Calculated properties

Within rev-vdW-DF2//r2SCAN+rVV10, the etch step (*Ge)SiCl3 + HCl(g) → *GeH + SiCl4(g) (HCl breaking the last Si-Ge back bond) on Ge(111):H (1 H per top Ge) (1.25 nm² surface cell) (remark: r2SCAN+rVV10 missed its lab check on barriers) is found to have an activation barrier relative to the adsorbed reactants of 1.78 eV, a TS energy relative to isolated reactants of 1.59 eV, a backward activation energy E$_{a}$,b (adsorbed products as reference) of 2.05 eV and an overall activation energy (maximum energy rise from any state to any later state, desorption included) of 1.78 eV.
Within RPBE//r2SCAN+rVV10, the etch step (*Si)2(*SiH)SiH + HCl(g) → (*Si)(*SiH)SiHCl + *SiH (HCl breaking the Si-Si back bond; doped with P; P in place of a subsurface Si, two bonds from the site) on Si(100)-(2×1), with one H on each dimer atom (1.18 nm² cell) (remark: r2SCAN+rVV10 missed its lab check on barriers; a state is metallic, and so sensitive to the k-mesh; for very heavy doping, and the dopant's effect is uncertain by about 0.1 eV; other bonds change too) is found to have an activation barrier relative to the adsorbed reactants of 1.51 eV, a TS energy relative to isolated reactants of 1.65 eV, a reverse barrier height (from an intermediate state) of 0.91 eV and an overall reaction barrier, taken as the greatest climb from any state to one after it of 1.65 eV.
Within HSE06-D3(BJ)//r2SCAN+rVV10 with a ωB97M-V cluster correction, the etch step (*N)SiF3 + HCl(g) + NH3(g) → *NH + NH3(g) + SiClF3(g) (HCl breaking the last Si-N back bond, with NH3 as the proton's relay; once the site has reacted with 2 HF) on β-Si$_{3}$N$_{4}$(0001) with NH$_{2}$ and NH coverages of 6.0 and 6.0 nm⁻² (1.50 nm² surface cell) (remark: r2SCAN+rVV10 missed its lab check on barriers; a higher saddle may lie on the way; a proton is already shared or passed in the adsorbed state) is found to have an activation barrier relative to the adsorbed reactants of 1.37 eV and an overall activation energy (maximum energy rise from any state to any later state, desorption included) of 1.50 eV.
Within RPBE//r2SCAN+rVV10, the reaction OH* + AcOH → OAc* + H2O (surface group's replacement) on α-cristobalite SiO$_{2}$(101) at a hydroxyl coverage of 4.9 nm⁻² (one OH per silanol Si) (1.63 nm² supercell) (remark: not checked against measurements) is found to have an energy barrier relative to the adsorbed reactants of 1.48 eV, a TS energy relative to isolated reactants of 1.18 eV and a reverse energy barrier from the product state before desorption of 1.04 eV.